## clean TiN (100) facet, reaction [C8H17O3P]H* + MoCl5 → [C8H17O3P]MoCl4* + HCl at a full inhibitor layer of octylphosphonic acid (bound by OctPO3H2 → PC8H18O3* + ½ H2; 5.0 per nm²), less one molecule per cell,, 1.78 nm² cell
optB88-vdW//r2SCAN+rVV10 results
remark: not checked against measurements; an unconfirmed saddle; the adsorbed precursor is ionized, so this holds only at about one per cell
activation barrier (from the adsorbed state): 1.74 eV

## W (110), bare, reaction [C6H12BO2]* + MoCl5 → Cl* + [C6H12BO2]MoCl4* at a full inhibitor layer of pinacolborane (bound by HBpin → BC6H12O2* + ½ H2; 2.7 per nm²), 1.48 nm² cell, gas at 10 Pa
transition-state theory on r2SCAN+rVV10 results
remark: not checked against measurements; each molecule is taken to wait as the bound ion; from a constrained structure, not a true saddle; other bonds change too; the adsorbed precursor is ionized, so this holds only at about one per cell; the top may be a constrained point on the way into the layer; the top may be too high; with estimated vibrations
log10 of the net rate per site in s⁻¹, ignoring competing reactions (250 °C): -8.6
log10 of the net rate per site in s⁻¹, ignoring competing reactions (400 °C): -4.1
log10 of the net rate per site in s⁻¹, ignoring competing reactions (550 °C): -1.5

## Cu (111), bare, reaction Ru(tmm)(CO)3 → Ru(tmm)(CO)2* + CO* (Ru(tmm)(CO)3 = tricarbonyl(trimethylenemethane)ruthenium) at a full inhibitor layer of p-toluidine (bound by toluidine → C7H8N* + ½ H2; 4.0 per nm²), less one molecule per cell,, 1.48 nm² cell, gas at 10 Pa
transition-state theory on optB88-vdW//r2SCAN+rVV10 results
remark: not checked against measurements; from a constrained structure, not a true saddle; the inhibitors move aside, over an unknown barrier; the product can fall back, so it assumes a further step that takes 1 s; the top may be a constrained point on the way into the layer; with estimated vibrations
log10 of the net rate per site in s⁻¹, ignoring competing reactions (150 °C): -5.9
log10 of the net rate per site in s⁻¹, ignoring competing reactions (250 °C): -7.3
log10 of the net rate per site in s⁻¹, ignoring competing reactions (350 °C): -8.2

## amorphous HfO2 with 6.7 OH per nm², reaction C6H4N3* + H2O → benzotriazole + OH* at a full inhibitor layer of benzotriazole (bound by benzotriazole + OH* → C6H4N3* + H2O; 4.2 per nm²), 1.19 nm² cell, gas at 10 Pa
transition-state theory on rev-vdW-DF2//r2SCAN+rVV10 results
remark: r2SCAN+rVV10 missed its lab check on layers' densities and losses; one patch of a glass that a learned potential made; the loss may only thin the layer
log10 of the net rate per site in s⁻¹, ignoring competing reactions (150 °C): 4.3
log10 of the net rate per site in s⁻¹, ignoring competing reactions (250 °C): 4.4
log10 of the net rate per site in s⁻¹, ignoring competing reactions (350 °C): 4.5
log10 of the net rate per site in s⁻¹, ignoring competing reactions (450 °C): 4.5

## a-MoO₃ surface (4.1 OH nm⁻²) representing the native oxide of molybdenum, bis(ethylcyclopentadienyl)ruthenium adsorbed on a full inhibitor layer of 3-hexyne (bound by hexyne + H* → C6H11*; 2.7 per nm²), less one molecule per cell,, 1.46 nm² cell
r2SCAN+rVV10 results
remark: one patch of a glass that a learned potential made
shortest distance from the molecule's H to an inhibitor's H: 2.16 Å
height of the precursor's Ru above the undisturbed layer's top heavy atom: 2.3 Å
net Bader charge of the adsorbed molecule: 0.05 e

## amorphous SiO₂ film surface with an areal OH density of 4.1/nm², reaction O-[C3H9Si]* + Si(OH)(OtBu)3 → O-Si(OtBu)3* + [C3H9Si]OH (Si(OH)(OtBu)3 = tris(tert-butoxy)(hydroxy)silane) at a full inhibitor layer of (dimethylamino)trimethylsilane (bound by SiMe3(NMe2) + H* → SiC3H9* + C2H7N; 2.8 per nm²), less one molecule per cell,, 1.45 nm² cell
ωB97M-V//r2SCAN+rVV10 results
remark: not checked against measurements; a higher saddle may lie on the way; one patch of a glass that a learned potential made; the slab has a lower form
transition-state energy (relative to the separated reactants): 2.18 eV
activation barrier (from the adsorbed state): 3.21 eV

## non-crystalline Al₂O₃ with an areal fluorine density of 7.2 atoms nm⁻², tetrakis(dimethylamido)hafnium adsorbed on a full inhibitor layer of aniline (bound by aniline → aniline*; 0.9 per nm²), 1.11 nm² cell, gas at 10 Pa
transition-state theory on HSE06-D3(BJ)//r2SCAN+rVV10 results
remark: not checked against measurements; one patch of a glass that a learned potential made; the slab has a lower form; with estimated vibrations
log10 of the equilibrium fractional coverage by the intact molecule, ignoring reactions (250 °C): -3.1

## bare cubic TaN(100), distorted, reaction [C2H3O2]* + MoO2Cl2 → Cl* + [C2H3O2]MoO2Cl* at a full inhibitor layer of acetic acid (bound by AcOH → C2H3O2* + ½ H2; 5.2 per nm²), 1.54 nm² cell, gas at 10 Pa
transition-state theory on optB88-vdW//r2SCAN+rVV10 results
remark: not checked against measurements; an unconfirmed saddle; in the adsorbed product the ligand only bridges to the surface; its electronic state is in doubt; the ideal slab's distortion is peculiar to this cell; with estimated vibrations
log10 of the reverse rate constant in s⁻¹ (400 °C): 7.7

## Ru (0001), bare, reaction Ru(tmm)(CO)3 → C7H5O3Ru* + H* (by C-H scission; Ru(tmm)(CO)3 = tricarbonyl(trimethylenemethane)ruthenium) at a full inhibitor layer of (3-aminopropyl)triethoxysilane (bound by APTES → SiC9H22NO3* + ½ H2; 1.3 per nm²), 1.57 nm² cell
rev-vdW-DF2//r2SCAN+rVV10 results
remark: not checked against measurements
transition-state energy (relative to the separated reactants): 0.09 eV
activation barrier (from the adsorbed state): 0.57 eV
shift of the transition-state energy by the inhibitor (inhibited less uninhibited surface, each at its best site): 3.12 eV
reaction energy (from the separated reactants to the adsorbed products): -0.60 eV

## wurtzite CoO(0001) with 5.7 bridging OH per nm² (a model of native cobalt oxide), reaction O-H* + Hf(NMe2)4 → O-Hf(NMe2)3* + HNMe2 (Hf(NMe2)4 = tetrakis(dimethylamido)hafnium) at a full inhibitor layer of 3-hexyne (bound by hexyne + H* → C6H11*; 2.8 per nm²), 1.40 nm² cell, gas at 10 Pa
transition-state theory on optB88-vdW//r2SCAN+rVV10 results
remark: not checked against measurements; from a constrained structure, not a true saddle; the final products' energy is unknown; this method nearly closes the oxide's gap; with estimated vibrations
log10 of the net rate per site in s⁻¹, ignoring competing reactions (150 °C): -45.4
log10 of the net rate per site in s⁻¹, ignoring competing reactions (250 °C): -37.7
log10 of the net rate per site in s⁻¹, ignoring competing reactions (350 °C): -32.5

## amorphous Si₃N₄, surface groups: 4.3 NH₂/nm² + 4.3 NH/nm², H2O adsorbed on a full inhibitor layer of 2,2,6,6-tetramethyl-3,5-heptanedione (enol) (bound by Hthd + NH2* → C11H19O2* + NH3; 1.7 per nm²), 1.16 nm² cell
HSE06-D3(BJ)//r2SCAN+rVV10 results
remark: r2SCAN+rVV10 missed its lab check on layers' densities and losses; one patch of a glass that a learned potential made; the slab has a lower form
molecular adsorption energy (negative if bound): -0.28 eV

## Mo (110), bare, triisobutylaluminium adsorbed on a full inhibitor layer of (dimethylamino)trimethylsilane (bound by SiMe3(NMe2) → SiC5H14N* + ½ H2; 2.0 per nm²), less one molecule per cell,, 1.54 nm² cell, gas at 10 Pa
transition-state theory on r2SCAN+rVV10 results
remark: not checked against measurements; with estimated vibrations
log10 of the equilibrium fractional coverage by the intact molecule, ignoring reactions (250 °C): 0.0

## Co (0001), bare, reaction [C5H14NSi]* + CoCp(CO)2 → C5H5* + [C5H14NSi]Co(CO)2* (CoCp(CO)2 = dicarbonyl(cyclopentadienyl)cobalt) at a full inhibitor layer of (dimethylamino)trimethylsilane (bound by SiMe3(NMe2) → SiC5H14N* + ½ H2; 2.0 per nm²), less one molecule per cell,, 1.47 nm² cell
optB88-vdW//r2SCAN+rVV10 results
remark: not checked against measurements
reaction energy (from the separated reactants to the adsorbed products): -2.12 eV

## hydroxylated hexagonal La2O3(0001), with 10.0 OH per nm², MoCl5 adsorbed on a full inhibitor layer of butanethiol (bound by BuSH + OH* → C4H9S* + H2O; 5.8 per nm²), less one molecule per cell,, 1.20 nm² cell
HSE06-D3(BJ)//r2SCAN+rVV10 results
remark: not checked against measurements; its electronic state is in doubt; the slab has a lower form; the surface has many forms, and lower ones may exist
molecular adsorption energy (negative if bound): -0.77 eV